PBEsol gives neutral Y on the Ag site (YAg) in tetragonal Y5Pt2Ag [I4/mcm] (32-atom supercell, referenced to the pure elements) (remark: doubtful: it relaxed to a cell whose proportions differ from the given one's by over 8%) a formation enthalpy of 1.61 eV.
vdW-DF2 gives a neutral Zn-on-Cd antisite (site 1 of 3) in Cd3Zn2S4Te [Imm2] (30-atom cell, from the pure elements) (remark: doubtful: it includes the strain energy of another functional's geometry) a formation enthalpy of -0.69 eV.
HSE06 predicts that neutral Au on the Ru site (AuRu) in orthorhombic La5Ru2Au [Fmmm] (32-atom supercell, referenced to the pure elements) (remark: doubtful: it includes the strain energy of another functional's geometry) has a formation enthalpy of -0.52 eV.
PET-OMat-S (machine-learned potential) predicts that a neutral Pd-on-In antisite in Ti2Pd2InSb [Fdd2] (24-atom cell, from the pure elements) has a formation enthalpy of 1.19 eV.
LDA gives a neutral vacancy on the Br sublattice (VBr) (next to 1 Cd and 2 Sn) in monoclinic Cd2SnBr6 [C2/m] (36-atom supercell, referenced to the pure elements) (remark: doubtful: it includes the strain energy of another functional's geometry) a formation enthalpy of 3.23 eV.
r2SCAN gives a neutral vacancy on the In sublattice (VIn) in Hf2InC MAX phase (32-atom supercell, referenced to the pure elements) a formation enthalpy of 3.06 eV.
r2SCAN predicts that a neutral vacancy on the Rh sublattice (VRh) in hexagonal CaRh3Ga2 [P6/mmm] (36-atom supercell, referenced to the pure elements) has a formation enthalpy of 1.35 eV.
LDA gives neutral Cd on the P site (CdP) (next to 1 Ag, 3 Cd and 3 La) in trigonal LaAgCdP2 [P3m1] (30-atom supercell, referenced to the pure elements) (remark: doubtful: it includes the strain energy of another functional's geometry) a formation enthalpy of 2.34 eV.
SOGGA gives a neutral Y interstitial (Y_i) in orthorhombic Y4AlS3 [Cmmm] (32-atom supercell, referenced to the pure elements) (remark: doubtful: it includes the strain energy of another functional's geometry) a formation enthalpy of 3.22 eV.
SevenNet-0 (machine-learned potential) predicts that a neutral Bi vacancy in RbInBiH [R3m] (32-atom cell, from the pure elements) has a formation enthalpy of 1.03 eV.
HSE06 gives a neutral vacancy on the H sublattice (VH) in cubic LiCa2TcH6 [Fm-3m] (40-atom supercell, referenced to the pure elements) a formation enthalpy of 1.78 eV.
HSE06 predicts that a neutral vacancy on the Sc sublattice (VSc) in tetragonal ScZrZn2 [P4/mmm] (32-atom supercell, referenced to the pure elements) (remark: doubtful: it includes the strain energy of another functional's geometry) has a formation enthalpy of 2.35 eV.